Simulation summary

Task: estimate the r2SCAN+rVV10 result for a parallel bilayer of HfSe2 on ZrSe2 midway between AbC AbC and AbC BcA stacking (stacking written from the bottom layer up, anion sites capitalized, lattice mismatch fully accommodated by strain) (remark: not checked against measurements).
Answer: stacking energy relative to AbC AbC 27.42 meV per unit cell, perpendicular distance between facing atomic planes of neighbouring layers 3.267 Å and potential step ΔV (upper minus lower vacuum) 29.5 mV